Relaxed structures from a DFT study of Zn on Hf's site near the interface of amorphous HfO2 on amorphous InGa3Zn2O8

They can include metastable forms and reference structures, such as a clean host or a free molecule. Learned potentials proposed many of the starting structures, and made any amorphous part.

A periodic cell (Ga30Hf39In10O160Zn21), relaxed in r2SCAN:
260
Lattice="11 0 0 0 11 0 0 0 25.96" pbc="T T T"
O 8.061 1.017 0.032
O 8.992 9.258 0.036
O 5.144 3.597 0.211
Ga 0.651 4.911 0.25
O 6.139 8.691 0.226
O 0.518 1.325 0.43
Ga 1.714 9.38 0.59
O 4.291 0.083 0.694
O 4.222 6.04 0.76
O 0.302 8.166 0.919
Zn 4.598 1.964 1.047
O 10.019 5.951 1.04
O 3.36 8.561 0.98
In 9.611 2.299 1.098
O 7.038 5.819 1.561
Zn 7.179 0.753 1.717
O 1.601 5.533 1.752
Zn 5.38 4.801 1.859
Zn 6.857 7.846 1.872
In 9.861 9.725 1.975
Ga 4.527 9.759 2.028
O 1.042 10.39 2.022
Ga 1.295 1.311 2.186
O 2.982 2.072 2.214
Ga 0.336 6.819 2.347
O 0.32 2.978 2.433
O 8.553 3.634 2.392
O 9.171 0.688 2.52
Ga 8.698 5.526 2.494
O 8.716 7.973 2.469
O 6.384 10.17 2.54
In 3.28 6.786 2.57
O 5.842 1.842 2.658
Zn 2.442 3.867 2.654
O 5.087 7.888 2.962
O 1.588 7.903 3.213
O 4.112 4.795 3.307
Zn 7.154 2.978 3.471
O 3.478 10.31 3.465
O 10.38 5.771 3.576
Zn 4.169 1.201 3.747
Ga 1.617 9.746 3.793
Ga 0.005 4.055 3.923
O 1.108 0.744 4.123
O 10.258 9.606 4.123
O 7.952 6.039 4.205
Ga 6.691 10.439 4.334
O 1.725 4.241 4.531
In 9.975 0.75 4.613
In 8.91 7.931 4.58
Ga 5.383 7.671 4.764
O 3.332 6.648 4.893
O 6.95 8.745 4.983
O 10.104 2.943 5.083
O 6.58 3.52 5.133
O 7.961 0.524 5.174
O 3.591 2.35 5.187
Ga 3.385 4.756 5.163
O 5.417 0.26 5.412
Ga 7.203 5.138 5.594
O 1.676 9.276 5.614
O 5.819 6.29 5.852
In 1.907 1.4 5.978
Ga 2.651 7.824 6.096
Zn 5.115 2.841 6.235
O 4.44 8.532 6.296
O 9.72 7.923 6.488
O 10.897 0.399 6.618
Zn 0.011 9.37 6.641
Ga 10.482 3.465 6.819
Ga 4.595 10.303 6.75
Ga 7.175 0.562 6.872
O 4.045 4.443 6.885
O 8.068 5.098 7.237
O 10.65 5.241 7.17
O 3.05 0.113 7.311
O 1.167 2.833 7.274
Zn 5.679 7.31 7.439
O 6.395 2.12 7.514
Ga 9.222 6.553 7.613
O 2.026 7.368 7.742
O 9.335 2.439 7.816
O 6.058 10.333 7.894
O 8.498 10.707 7.919
Ga 10.004 0.729 8.263
Zn 0.986 5.8 8.334
O 7.473 7.536 8.254
O 0.483 9.775 8.641
In 7.744 3.518 8.654
Ga 4.228 4.662 8.762
Ga 7.601 9.318 8.81
Ga 2.264 10.352 8.817
O 4.591 6.653 8.905
Zn 1.797 2.658 9.002
Zn 5.459 1.595 9.127
O 3.819 2.847 9.161
O 10.276 6.842 9.233
Ga 2.906 7.385 9.423
O 6.061 4.585 9.481
O 3.566 9.187 9.453
O 2.44 5.426 9.616
O 1.983 0.772 9.914
Ga 10.828 8.658 9.998
O 9.961 0.981 10.129
O 7.171 2.029 10.117
In 6.403 6.591 10.131
O 9.05 9.241 10.157
O 6.472 8.92 10.345
O 8.9 4.144 10.481
O 4.832 0.587 10.575
O 1.457 7.843 10.601
Ga 9.6 5.856 10.708
Ga 4.853 9.793 10.72
O 1.213 3.115 10.764
Ga 8.328 0.912 11.026
Zn 0.573 0.425 11.147
In 3.382 1.967 11.155
O 8.17 6.838 11.186
Ga 1.926 4.776 11.434
Zn 7.306 3.467 11.582
O 3.636 4.001 11.685
O 0.056 5.314 11.676
Ga 8.001 8.795 11.665
O 5.185 6.693 11.83
O 0.21 9.607 11.866
In 10.338 3.114 11.994
O 7.712 10.657 12.216
O 4.572 9.309 12.42
O 8.414 2.074 12.519
Ga 4.8 5.083 12.508
Ga 1.239 8.05 12.495
O 0.098 1.299 12.833
O 2.198 6.336 12.825
O 2.946 0.927 12.892
O 6.304 4.149 12.978
Zn 5.785 8.005 13.223
O 1.393 3.748 13.311
O 10.67 7.415 13.364
O 7.673 8.239 13.362
Zn 10.511 10.394 13.486
Zn 3.532 10.208 13.66
O 9.803 4.193 13.779
Hf 0.328 5.535 13.853
Hf 7.535 0.78 14.11
Hf 1.694 1.962 14.059
O 2.193 8.637 14.072
O 4.376 5.289 14.352
Zn 9.008 7.474 14.52
O 5.881 2.041 14.695
Hf 3.246 6.952 14.728
O 9.056 10.666 14.742
Hf 5.783 4.03 15.035
O 4.995 7.962 14.987
O 0.667 10.801 15.052
O 8.612 2.131 15.336
O 6.217 10.615 15.298
O 3.218 2.547 15.383
O 1.739 5.672 15.372
O 3.414 10.619 15.536
O 7.383 5.059 15.589
O 10.121 6.001 15.567
O 0.581 2.197 15.738
Hf 9.208 4.114 15.771
Hf 10.088 0.869 16.106
Hf 4.698 1.05 16.071
O 7.999 7.926 16.124
Hf 1.678 9.513 16.214
Hf 6.218 8.857 16.469
O 2.794 7.715 16.621
O 0.079 8.154 16.667
Hf 1.97 3.173 17.022
O 5.477 3.95 17.038
O 0.039 4.167 16.971
Hf 0.75 6.265 17.077
O 10.22 10.389 17.487
O 5.953 1.169 17.632
O 5.554 7.102 17.561
O 8.561 4.238 17.687
Hf 9.198 8.528 17.687
O 3.567 2.007 17.798
Hf 6.949 5.552 17.794
O 9.639 1.791 17.89
O 7.565 9.728 17.915
O 2.266 10.267 17.9
O 2.245 4.94 18.001
O 5.035 9.592 18.054
O 1.178 2.113 18.518
Hf 3.789 7.968 18.496
O 8.305 6.851 18.635
Hf 5.315 2.833 18.816
Hf 10.225 3.614 18.855
O 10.812 5.788 18.865
O 1.712 7.528 18.94
Hf 2.614 0.771 19.245
Hf 10.037 0.341 19.305
Hf 6.39 10.903 19.259
O 6.35 4.603 19.439
O 10.169 8.503 19.493
O 3.884 6.323 19.717
O 6.927 2.034 19.799
Hf 1.787 5.673 19.946
O 4.558 0.982 19.963
O 0.876 10.851 20.019
O 8.976 4.513 20.206
O 3.281 9.178 20.193
O 8.323 10.793 20.154
O 9.998 2.05 20.375
O 0.748 4.005 20.4
Hf 9.477 6.528 20.387
O 4.291 3.536 20.508
Hf 1.007 8.851 20.461
O 6.133 9.833 21.034
Hf 7.514 3.453 21.095
O 2.309 1.781 21.154
O 0.419 6.86 21.192
O 8.099 7.751 21.309
Hf 4.611 5.412 21.412
Hf 0.487 2.408 21.644
O 10.368 9.763 21.765
O 2.589 5.793 21.862
Hf 4.443 9.185 21.871
Hf 8.382 9.698 21.871
O 6.559 4.989 22.031
Hf 4.137 2.118 22.063
O 5.291 7.278 22.057
O 1.958 8.703 22.349
O 6.193 2.254 22.447
O 9.109 5.731 22.384
O 4.08 0.096 22.53
O 8.791 2.899 22.659
Hf 7.264 6.715 22.913
O 4.145 4.05 23.048
Hf 1.383 6.893 23.127
O 0.429 3.635 23.232
O 0.49 1.077 23.254
Zn 0.714 10.19 23.26
O 8.28 0.078 23.426
O 10.279 7.79 23.442
O 7.385 8.687 23.575
Hf 9.55 4.429 23.863
Hf 7.424 1.85 23.978
O 4.378 9.066 24.008
O 3.143 1.856 24.175
O 0.243 8.529 24.298
O 2.965 6.559 24.438
O 5.953 0.484 24.642
O 5.698 6.095 24.552
Hf 3.91 10.993 24.605
Hf 1.171 2.243 24.744
O 0.217 5.91 24.671
O 8.386 6.226 24.713
O 7.927 3.599 24.913
Hf 3.908 4.667 24.927
O 2.007 10.305 25.016
Hf 7.36 10.001 25.057
Hf 4.567 7.595 25.367
Hf 9.867 7.435 25.463
O 10.499 3.53 25.595
O 2.157 3.931 25.576
Zn 7.027 5.099 25.703

A periodic cell (Ga30Hf39In10O160Zn21, charge +2), relaxed in r2SCAN:
260
Lattice="11 0 0 0 11 0 0 0 25.96" pbc="T T T"
O 8.015 1.097 0.015
Ga 0.762 4.916 0.196
O 6.173 8.686 0.32
O 0.549 1.299 0.392
O 4.371 5.862 0.63
Ga 1.836 9.329 0.643
O 4.277 0.049 0.66
Zn 4.655 1.97 0.855
O 0.375 8.176 0.878
O 10.166 5.939 1.009
O 3.48 8.483 0.953
In 9.696 2.348 1.095
O 1.754 5.511 1.697
Zn 7.237 1.075 1.801
O 7.071 5.64 1.8
Zn 6.921 7.664 1.889
In 9.9 9.727 1.916
Ga 4.691 9.745 1.964
O 1.151 10.384 2.025
Ga 1.369 1.312 2.124
O 3.052 2.106 2.06
Ga 0.513 6.815 2.303
O 0.437 2.979 2.422
O 8.768 7.937 2.398
O 9.267 0.715 2.49
O 5.821 2.219 2.475
O 8.694 3.586 2.537
Ga 8.866 5.499 2.512
In 3.518 6.682 2.455
O 6.426 10.452 2.547
Zn 2.586 3.868 2.655
Zn 6.014 4.173 2.841
O 5.209 7.95 2.94
O 1.812 7.908 3.078
O 4.224 4.807 3.391
O 3.662 10.332 3.432
Zn 4.23 1.279 3.53
O 10.56 5.789 3.547
Ga 1.852 9.726 3.729
Ga 0.146 4.064 3.904
O 10.273 9.56 4.042
O 1.238 0.753 4.092
Zn 8.206 2.733 4.224
O 8.171 6.023 4.262
Ga 6.83 10.543 4.315
In 9.002 7.929 4.547
In 10.165 0.6 4.594
O 1.85 4.162 4.56
O 6.621 3.656 4.833
Ga 5.454 7.829 4.763
O 3.376 6.738 4.896
O 7.074 8.835 4.918
O 8.072 0.828 5.044
O 10.094 2.999 5.04
O 3.746 2.171 5.136
Ga 3.437 4.901 5.184
O 1.72 9.286 5.547
O 5.692 0.232 5.611
Ga 7.242 5.212 5.578
O 5.866 6.368 5.756
In 2.024 1.392 5.965
Zn 5.202 2.892 6.106
Ga 2.716 7.884 6.123
O 4.524 8.594 6.321
O 9.783 7.915 6.473
O 10.959 0.371 6.591
Zn 0.098 9.323 6.675
Ga 10.522 3.457 6.827
O 4.143 4.452 6.842
Ga 7.187 0.647 6.852
Ga 4.677 10.338 6.88
O 1.204 2.812 7.233
O 8.039 5.118 7.233
O 10.635 5.229 7.195
O 3.074 0.085 7.336
O 6.438 2.238 7.445
Zn 5.68 7.232 7.432
Ga 9.207 6.585 7.608
O 9.328 2.413 7.745
O 2.027 7.418 7.741
O 8.503 10.652 7.741
O 6.043 10.506 8.119
Ga 9.988 0.689 8.209
O 7.458 7.574 8.215
Zn 0.962 5.849 8.344
O 0.469 9.788 8.646
In 7.766 3.533 8.655
Ga 4.243 4.638 8.761
Ga 7.559 9.354 8.802
Ga 2.26 10.349 8.847
O 4.571 6.628 8.882
Zn 1.783 2.653 8.998
Zn 5.456 1.578 9.092
O 3.809 2.839 9.139
O 10.249 6.865 9.232
Ga 2.894 7.385 9.447
O 6.065 4.587 9.513
O 3.562 9.183 9.473
O 2.413 5.441 9.613
O 1.959 0.773 9.93
Ga 10.782 8.68 10.007
O 9.915 0.956 10.069
O 7.16 2.018 10.06
O 8.992 9.28 10.126
In 6.362 6.605 10.155
O 6.429 8.893 10.359
O 8.873 4.152 10.469
O 4.822 0.62 10.61
O 1.421 7.858 10.606
O 1.153 3.124 10.738
Ga 9.568 5.867 10.703
Ga 4.839 9.822 10.747
Ga 8.299 0.911 11.006
Zn 0.514 0.421 11.126
In 3.352 1.956 11.178
O 8.147 6.859 11.175
Ga 1.877 4.769 11.423
Zn 7.233 3.469 11.537
O 3.585 3.989 11.683
O 0.006 5.316 11.687
Ga 7.955 8.807 11.66
O 5.108 6.68 11.829
O 0.122 9.593 11.862
In 10.278 3.128 11.996
O 7.67 10.665 12.198
O 4.522 9.334 12.441
O 8.345 2.087 12.493
Ga 4.754 5.062 12.516
Ga 1.171 8.038 12.499
O 0.002 1.279 12.803
O 2.141 6.319 12.832
O 2.857 0.917 12.915
O 6.281 4.16 12.977
Zn 5.726 8.004 13.199
O 1.321 3.721 13.3
O 10.615 7.395 13.394
O 7.615 8.242 13.359
Zn 10.411 10.402 13.477
Zn 3.441 10.193 13.683
O 9.74 4.178 13.808
Hf 0.275 5.511 13.867
Hf 7.436 0.808 14.082
Hf 1.57 1.934 14.062
O 2.115 8.622 14.076
O 4.331 5.252 14.366
Zn 8.957 7.464 14.511
O 5.755 2.052 14.687
Hf 3.189 6.921 14.707
O 8.949 10.686 14.729
Hf 5.781 4.042 15.041
O 4.942 7.931 14.968
O 0.559 10.798 15.079
O 6.118 10.622 15.256
O 8.477 2.136 15.351
O 3.045 2.456 15.441
O 1.687 5.65 15.385
O 7.369 5.068 15.623
O 10.097 5.952 15.608
O 3.298 10.577 15.589
O 0.384 2.231 15.71
Hf 9.171 4.082 15.806
Hf 9.955 0.856 16.121
Hf 4.591 1.026 16.06
O 7.996 7.924 16.13
Hf 1.567 9.47 16.213
Hf 6.189 8.86 16.392
O 2.745 7.698 16.59
O 0.004 8.102 16.738
Hf 1.83 3.042 17.076
O 5.437 3.981 17.056
O 10.956 4.125 17.077
Hf 0.691 6.196 17.091
O 5.545 7.132 17.542
O 10.13 10.372 17.502
O 5.901 1.216 17.582
O 8.481 4.245 17.743
Hf 9.132 8.508 17.729
O 3.469 1.928 17.836
Hf 6.894 5.556 17.839
O 9.511 1.779 17.925
O 4.951 9.638 17.941
O 7.487 9.712 17.871
O 2.189 4.817 18.017
O 2.043 10.103 18.005
Hf 3.779 7.946 18.405
O 1.041 1.883 18.526
O 8.28 6.865 18.703
Hf 5.228 2.855 18.812
Hf 10.085 3.592 18.928
O 10.765 5.767 18.946
O 1.692 7.409 18.883
Hf 6.298 10.941 19.138
Hf 9.977 0.318 19.309
Hf 2.569 0.651 19.278
O 6.209 4.668 19.503
O 3.867 6.334 19.647
O 10.14 8.617 19.625
O 6.843 2.064 19.791
O 4.528 0.948 19.925
Hf 1.761 5.555 19.933
O 3.252 9.195 20.087
O 8.213 10.772 20.093
O 8.893 4.525 20.307
Hf 1.121 8.756 20.295
O 0.734 10.796 20.253
O 0.695 3.897 20.404
O 9.84 2.018 20.457
O 4.162 3.517 20.462
Hf 9.468 6.521 20.454
O 5.97 9.803 20.944
O 2.307 1.721 21.073
Hf 7.473 3.37 21.19
O 0.41 6.927 21.221
Hf 4.666 5.394 21.287
O 8.037 7.76 21.334
Hf 0.468 2.227 21.607
O 2.604 5.785 21.778
Hf 7.819 9.66 21.753
Hf 4.256 9.102 21.891
Hf 4.088 2.106 22.042
O 6.584 5 22.047
O 5.259 7.276 22.042
O 2.052 8.712 22.257
O 9.785 10.195 22.389
O 4.062 0.041 22.495
O 6.087 2.273 22.485
O 9.138 5.818 22.48
O 8.55 2.971 22.891
O 4.125 4.097 22.946
Hf 7.241 6.692 22.984
Hf 1.477 6.874 23.123
O 9.43 0.364 23.167
O 0.756 0.926 23.212
O 0.315 3.456 23.187
O 7.972 0.26 23.348
Zn 0.782 10.018 23.458
O 7.252 8.758 23.602
Hf 9.557 4.433 23.93
O 0.096 8.266 23.956
O 4.353 9.022 24.015
O 3.173 1.837 24.114
Hf 7.053 2.185 24.307
O 3.03 6.556 24.383
O 5.799 6.079 24.514
O 5.928 0.407 24.648
O 0.234 5.865 24.556
Hf 3.895 10.958 24.567
Hf 1.198 2.22 24.692
O 8.414 6.399 24.781
Hf 4.047 4.562 24.868
O 2.036 10.211 25.041
O 8.03 3.778 25.185
Hf 7.323 10.009 25.17
Hf 4.592 7.529 25.346
O 5.412 3.133 25.429
Hf 9.999 7.494 25.403
O 2.241 3.913 25.479
O 10.603 3.532 25.589
Zn 7.025 5.261 25.883
O 9.086 9.33 25.912

A periodic cell (Ga30Hf39In10O160Zn21), relaxed in r2SCAN:
260
Lattice="11 0 0 0 11 0 0 0 25.96" pbc="T T T"
O 8.097 1.144 0.017
Ga 0.677 4.97 0.13
O 5.206 3.582 0.214
O 6.139 8.764 0.274
O 0.504 1.392 0.442
Ga 1.685 9.352 0.359
O 4.421 0.1 0.699
O 4.325 6.051 0.711
O 10.117 5.994 0.886
O 3.351 8.575 0.862
O 0.213 8.252 0.991
Zn 4.699 1.968 1.064
In 9.681 2.367 1.084
O 7.108 5.819 1.549
O 1.662 5.573 1.645
Zn 7.251 0.791 1.717
Zn 5.453 4.786 1.842
Zn 6.915 7.829 1.85
O 1.165 10.385 1.939
Ga 4.667 9.73 1.951
In 9.893 9.692 1.999
Ga 1.346 1.312 2.145
O 3.03 2.114 2.17
Ga 0.36 6.821 2.269
O 9.28 0.683 2.428
O 8.578 3.604 2.403
In 3.316 6.839 2.441
O 0.415 3.013 2.461
Ga 8.757 5.498 2.466
O 8.745 7.917 2.454
Zn 2.49 3.914 2.641
O 6.489 10.226 2.588
O 5.898 1.875 2.692
O 5.127 7.93 2.896
O 1.63 7.897 3.162
O 4.151 4.908 3.297
O 3.659 10.294 3.44
O 10.423 5.759 3.49
Zn 7.334 2.813 3.634
Ga 1.834 9.749 3.642
Zn 4.182 1.237 3.651
Ga 0.113 4.092 3.95
O 1.156 0.704 4.051
O 7.988 5.94 4.2
O 10.081 9.611 4.201
Ga 6.76 10.507 4.391
In 10.042 0.803 4.482
O 1.836 4.361 4.533
In 8.814 7.863 4.553
Ga 5.31 7.774 4.749
O 7.985 0.88 4.912
O 3.386 6.878 4.885
O 10.162 2.967 5.045
O 6.932 8.771 4.969
Ga 3.456 5.021 5.149
O 6.518 3.483 5.171
O 3.591 2.036 5.253
O 1.704 9.377 5.503
Ga 7.13 5.118 5.567
O 5.769 0.233 5.791
O 5.768 6.315 5.759
In 1.88 1.181 6.014
Zn 4.981 2.841 6.25
Ga 2.688 7.999 6.159
Zn 10.877 9.339 6.224
O 9.729 7.793 6.414
O 4.494 8.625 6.387
O 10.81 0.31 6.507
Ga 7.419 1.02 6.716
Ga 10.405 3.326 6.838
O 3.982 4.485 6.857
Ga 4.728 10.354 7.015
O 1.037 2.605 7.311
O 7.934 5.133 7.25
O 10.522 5.08 7.323
O 3.04 0.012 7.394
Zn 5.64 7.223 7.422
O 6.291 2.22 7.567
O 9.066 2.231 7.579
Ga 9.125 6.548 7.622
O 1.976 7.416 7.73
O 8.321 10.675 7.721
Ga 9.954 0.494 8.204
O 7.392 7.59 8.239
Zn 0.915 5.835 8.292
O 5.798 10.382 8.493
In 7.677 3.538 8.656
O 0.347 9.886 8.664
Ga 4.192 4.646 8.784
Ga 7.427 9.385 8.818
O 4.527 6.634 8.9
Ga 2.176 10.329 8.882
Zn 1.772 2.635 9.01
Zn 5.472 1.429 9.163
O 3.772 2.84 9.153
O 10.195 6.88 9.203
Ga 2.831 7.374 9.447
O 6.015 4.6 9.556
O 2.36 5.447 9.608
O 3.44 9.162 9.576
O 1.964 0.763 9.979
O 9.892 0.988 10.03
Ga 10.711 8.688 9.967
O 7.149 2.027 10.104
O 8.932 9.315 10.111
In 6.334 6.618 10.172
O 8.863 4.148 10.436
O 6.405 8.836 10.465
O 1.317 7.839 10.588
Ga 9.558 5.863 10.68
Ga 4.819 9.826 10.721
O 4.836 0.642 10.772
O 1.138 3.134 10.756
Ga 8.304 0.916 11.009
Zn 0.474 0.441 11.115
In 3.338 1.978 11.192
O 8.149 6.852 11.185
Ga 1.859 4.788 11.419
Zn 7.224 3.465 11.541
O 3.571 4.018 11.682
O 10.988 5.327 11.688
Ga 7.948 8.803 11.671
O 5.114 6.678 11.874
O 0.1 9.616 11.867
In 10.275 3.147 11.998
O 7.687 10.675 12.216
O 4.484 9.323 12.434
O 8.367 2.096 12.499
Ga 4.748 5.061 12.535
Ga 1.154 8.064 12.487
O 0.019 1.307 12.813
O 2.137 6.353 12.818
O 2.874 0.956 12.956
O 6.269 4.139 12.984
Zn 5.719 8.041 13.207
O 1.341 3.756 13.315
O 10.614 7.418 13.409
O 7.615 8.249 13.374
Zn 10.443 10.422 13.484
Zn 3.454 10.225 13.682
O 9.755 4.201 13.806
Hf 0.29 5.539 13.869
Hf 7.458 0.806 14.084
Hf 1.584 1.968 14.075
O 2.114 8.638 14.087
O 4.342 5.264 14.389
Zn 8.963 7.483 14.516
O 5.773 2.045 14.71
Hf 3.216 6.96 14.712
O 8.979 10.685 14.726
Hf 5.797 4.041 15.046
O 4.972 7.957 15.001
O 0.618 10.837 15.069
O 8.502 2.14 15.329
O 6.165 10.625 15.288
O 1.717 5.69 15.37
O 3.057 2.44 15.492
O 7.394 5.063 15.615
O 10.13 5.953 15.622
O 3.357 10.565 15.601
O 0.397 2.265 15.717
Hf 9.214 4.074 15.806
Hf 9.993 0.867 16.097
Hf 4.645 1.011 16.104
O 8.026 7.953 16.14
Hf 1.6 9.493 16.226
Hf 6.223 8.873 16.441
O 2.772 7.707 16.617
O 0.056 8.107 16.731
Hf 1.872 3.016 17.125
O 5.462 3.954 17.054
O 0.023 4.141 17.076
Hf 0.746 6.208 17.092
O 10.232 10.383 17.471
O 5.957 1.188 17.623
O 5.57 7.143 17.558
O 8.522 4.256 17.718
Hf 9.195 8.518 17.733
Hf 6.933 5.569 17.818
O 9.562 1.82 17.867
O 3.526 1.915 17.894
O 7.575 9.746 17.921
O 2.239 4.826 18.026
O 5.03 9.647 18
O 2.156 10.105 18
Hf 3.799 8.008 18.446
O 1.094 1.79 18.527
O 8.325 6.858 18.649
Hf 5.296 2.826 18.813
Hf 10.143 3.641 18.911
O 10.83 5.795 18.939
O 1.746 7.475 18.96
Hf 10.111 0.393 19.25
Hf 2.682 0.587 19.342
Hf 6.464 10.948 19.255
O 6.287 4.643 19.474
O 10.193 8.53 19.585
O 3.91 6.362 19.658
O 6.954 2.054 19.779
Hf 1.815 5.6 19.949
O 4.633 0.953 19.974
O 3.32 9.313 20.145
O 8.941 4.566 20.233
O 8.448 10.772 20.193
O 0.777 10.791 20.287
O 9.96 2.072 20.373
O 0.779 3.919 20.362
Hf 9.494 6.572 20.442
Hf 1.098 8.761 20.416
O 4.25 3.523 20.479
O 6.18 9.856 21.025
O 2.378 1.705 21.132
Hf 7.533 3.438 21.124
O 7.982 7.732 21.248
Hf 4.701 5.418 21.307
O 0.464 6.895 21.282
Hf 0.529 2.284 21.605
O 2.671 5.76 21.81
Hf 4.435 9.199 21.903
Hf 8.174 9.653 21.913
O 6.615 5.023 22.018
O 5.233 7.292 22.049
Hf 4.188 2.151 22.065
O 2.139 8.723 22.27
O 10.362 9.422 22.27
O 9.138 5.776 22.378
O 4.19 0.123 22.543
O 6.242 2.28 22.458
O 8.837 2.885 22.641
Hf 7.268 6.74 22.928
O 4.258 4.09 22.994
O 0.549 0.98 23.218
O 0.482 3.522 23.169
Hf 1.622 6.924 23.155
O 9.607 8.544 23.206
O 8.258 0.09 23.411
Zn 0.968 10.103 23.433
O 7.013 8.77 23.53
Hf 9.661 4.443 23.776
Hf 7.488 1.916 24.012
O 4.231 9.105 24.047
O 3.26 1.951 24.116
O 0.215 5.954 24.406
O 3.118 6.482 24.401
O 5.809 6.115 24.529
Hf 4.008 0.074 24.617
O 0.888 8.434 24.579
O 6.023 0.551 24.664
Hf 1.245 2.166 24.716
O 8.477 6.502 24.664
O 7.992 3.75 24.822
Hf 3.998 4.608 24.893
Hf 7.392 10.031 25.031
O 2.059 10.716 25.096
Hf 4.653 7.604 25.329
Hf 10.083 7.642 25.26
O 10.561 3.559 25.521
O 2.175 3.962 25.464
Zn 7.224 5.275 25.674
O 9.036 9.324 25.955
